{"compound": "a single W adatom on Mo(110) with In in a quarter of its top layer", "method": "r2SCAN+rVV10", "remark": "the added element's arrangement is assumed", "dTS(ad–Mo), shortest, lowest-barrier hop [Å]": 2.20, "height above the topmost atom of the clean surface at the saddle point of the lowest-barrier hop [Å]": 1.38, "Bader charge at the saddle point for the most favorable hop [e]": -0.06, "magnitude of the adatom's Hirshfeld spin moment at the transition state of the lowest-barrier hop [Bohr magnetons]": 1.84}